Within r²SCAN, TlSc3N (space group Pm-3m, No. 221) is found to have a phonon-limited resistivity at 300 K of 22.2 μΩ cm.

HoScB4 (space group Immm) was studied in r²SCAN, where its phonon-limited resistivity at 300 K equals 12.5 μΩ cm.

Within GGA-PBEsol, WC-type MoN (space group P-6m2, No. 187) is found to have a phonon-limited resistivity at 300 K of 18.1 μΩ cm.

half-Heusler RuZrSb was studied in GGA-PBEsol, where its phonon-limited resistivity at 300 K equals 55.8 μΩ cm.

KCu2Se2 (space group I4/mmm) was studied in r²SCAN, where its phonon-limited resistivity at 300 K equals 47.9 μΩ cm.

BeTiSi (space group P6_3/mmc, No. 194) was studied in GGA-PBEsol, where its phonon-limited resistivity at 300 K equals 12.8 μΩ cm.

Within r²SCAN, In3Mg4N (space group P-3m1, No. 164) is found to have a phonon-limited resistivity at 300 K of 18.2 μΩ cm.

AlZn4Na (space group P-6m2, No. 187) was studied in r²SCAN, where its phonon-limited resistivity at 300 K equals 17.6 μΩ cm.

Within GGA-PBEsol, LuMgNiIn4 (space group P4/mmm) is found to have a phonon-limited resistivity at 300 K of 11.0 μΩ cm.

Sn2MgLa2 (space group P4/mbm, No. 127) was studied in r²SCAN, where its phonon-limited resistivity at 300 K equals 71.2 μΩ cm.

Within GGA-PBEsol, TlPd (space group P6/mmm, No. 191) is found to have a phonon-limited resistivity at 300 K of 13.7 μΩ cm.

Within GGA-PBEsol, PbSc2Te (space group P-6m2, No. 187) is found to have a phonon-limited resistivity at 300 K of 52.7 μΩ cm.

Within GGA-PBEsol, La2Ni2Te (space group P-6m2) is found to have a phonon-limited resistivity at 300 K of 112.4 μΩ cm.

Cu2ScNaP2 (space group P-3m1, No. 164) was studied in GGA-PBEsol, where its phonon-limited resistivity at 300 K equals 28.7 μΩ cm.

Within r²SCAN, NiLaGe2Si (space group I4mm, No. 107) is found to have a phonon-limited resistivity at 300 K of 13.5 μΩ cm.

LiMgPdZn (space group F-43m) was studied in r²SCAN, where its phonon-limited resistivity at 300 K equals 6.6 μΩ cm.

AlRu2Sc4Li (space group P4/mmm, No. 123) was studied in r²SCAN, where its phonon-limited resistivity at 300 K equals 18.0 μΩ cm.

AlZnPd2 (space group P4/mmm, No. 123) was studied in r²SCAN, where its phonon-limited resistivity at 300 K equals 9.2 μΩ cm.

Within GGA-PBEsol, Al3Ga6Co2Ba (space group P6/mmm, No. 191) is found to have a phonon-limited resistivity at 300 K of 18.5 μΩ cm.

Ni2LiSi (space group Fm-3m, No. 225) was studied in r²SCAN, where its phonon-limited resistivity at 300 K equals 6.4 μΩ cm.

Within GGA-PBEsol, MgCaN (space group R-3m, No. 166) is found to have a phonon-limited resistivity at 300 K of 26.2 μΩ cm.

RuAcGe (space group P4/nmm, No. 129) was studied in r²SCAN, where its phonon-limited resistivity at 300 K equals 50.3 μΩ cm.

Within GGA-PBEsol, HgPdBa (space group P6_3/mmc, No. 194) is found to have a phonon-limited resistivity at 300 K of 22.4 μΩ cm.

GaPt2 (space group Fm-3m, No. 225) was studied in r²SCAN, where its phonon-limited resistivity at 300 K equals 4.0 μΩ cm.

Within GGA-PBEsol, Ir2BaP2 (space group I4/mmm, No. 139) is found to have a phonon-limited resistivity at 300 K of 35.6 μΩ cm.

Within GGA-PBEsol, SnLaLiGe (space group Cmcm, No. 63) is found to have a phonon-limited resistivity at 300 K of 33.2 μΩ cm.

ThAs (space group Fm-3m) was studied in GGA-PBEsol, where its phonon-limited resistivity at 300 K equals 14.2 μΩ cm.

ZrNi2Al5 (space group I4/mmm) was studied in GGA-PBEsol, where its phonon-limited resistivity at 300 K equals 14.1 μΩ cm.

NiAs-type PtSb (space group P63/mmc) was studied in r²SCAN, where its phonon-limited resistivity at 300 K equals 18.3 μΩ cm.

Within r²SCAN, SnGaYb (space group P6_3/mmc, No. 194) is found to have a phonon-limited resistivity at 300 K of 33.9 μΩ cm.

Within r²SCAN, Cu3Ca2NaSb3 (space group P-6m2, No. 187) is found to have a phonon-limited resistivity at 300 K of 18.0 μΩ cm.

Within GGA-PBEsol, TaS (space group P-6m2, No. 187) is found to have a phonon-limited resistivity at 300 K of 19.9 μΩ cm.